| Compound | Space group | Theory | Remark | Atomic volume [Å^3/atom] |
|---|---|---|---|---|
| La₃ScCo₄Ge₂Si₂ | I4mm | GGA-PBEsol | doubtful: it relaxed to a cell whose proportions differ from the given one's by over 8% | 18.5 |